Calculated properties

AgGaSnSe4 in I-4, #82 was studied in Boltzmann equation in r2SCAN, where its share of the lattice thermal conductivity that is tunnelling between modes at 300 K by the Boltzmann equation in r2SCAN equals 2.95 %, its ratio of the best direction's lattice thermal conductivity to the worst's at 300 K by the Boltzmann equation in r2SCAN equals 1.12, its lattice thermal conductivity in its worst direction at 300 K by the Boltzmann equation in r2SCAN equals 2.01 W/(m K), its mean width of the phonons, as a share of their frequency, at 300 K by the Boltzmann equation in r2SCAN equals 2.21 % and its mean lattice thermal conductivity at 300 K by the Boltzmann equation in r2SCAN equals 2.09 W/(m K).
The (010) surface plane of Ba2La2MgZr3O12 in P1, #1 was studied in r2SCAN meta-GGA, where its surface energy equals 1.28 J/m².
Within r2SCAN meta-GGA, ScNiCu in Pnma, #62 is found to have a resistivity at 300 K of a square wire 8 nm wide in r2SCAN of 22.8 μΩ cm.
BaZn(BO3)F in P-6, #174 was studied in HSE06, with r2SCAN's spin-orbit correction, where its computed band gap in the photodiode equals 5.46 eV.
Zn3MoN4 in Pmn21, #31 was studied in r2SCAN meta-GGA, where its lattice thermal conductivity in its best direction at 300 K by the Boltzmann equation in r2SCAN equals 35.16 W/(m K).
The (20-3) surface plane of Bi2ScS4Br in C2/m, #12 was studied in r2SCAN+rVV10, where its surface energy equals 0.34 J/m².
YbGa2 in P63/mmc, #194 was studied in r2SCAN meta-GGA, where its energy of formation equals -0.67 eV per atom.
CaCo2Si2 in I4/mmm was studied in phonons alone in r2SCAN, at 300 K, where its mean free path of electrons at 300 K in r2SCAN, with any correction for spin-orbit coupling equals 14.7 nm and its phonon-limited resistivity at 300 K in r2SCAN, with any correction for spin-orbit coupling equals 11.52 μΩ cm.
Fe4Ir in I4/m was studied in r2SCAN+rVV10, where its energy of formation equals -0.13 eV per atom.
Within r2SCAN meta-GGA, Rh7Sn in Fm-3m, #225 is found to have a density of 12.11 g/cm³, an energy above competing phases of 8 meV/atom, a cohesive energy of 5.28 eV/atom and a states at Fermi level of 0.91 per eV per atom.
Sr2SbCl in R-3m was studied in r2SCAN meta-GGA, where its bulk modulus equals 25 GPa.
Within r2SCAN meta-GGA, BaLu2O4 in Pnma, #62 is found to have a lattice thermal conductivity in its best direction at 300 K by the Boltzmann equation in r2SCAN of 10.95 W/(m K).